Calculated properties

Within r2SCAN on HSE06 geometries, an oxygen–oxygen defect pair (O_i–O_C) in 4H-SiC (4H polytype, charge +1, spin 1/2, on the hexagonal site of C, about Cs symmetry, nucleus: C with 4 Si at 1.87 to 1.89 Å, 1.89 Å from the atom with the most spin) (remark: this charge is never the stable one; in a test radical the isotropic part was over 25% off the all-electron value) is found to have an A_iso(¹³C) of 40.9 MHz and a b(¹³C) (where A∥ = a + 2b) of 5.62 MHz.